Computed values

CdHg2Zn3Se6 (#8) by PBE (remark: doubtful: the gap is so narrow that the bands may be crossed or inverted) => calculated minimum vertical band gap 0.093 eV
In2AlN3 (P3m1), neutral In vacancy (site 1 of 2), 24-atom cell by PBE => calculated occupied-unoccupied gap 0.000 eV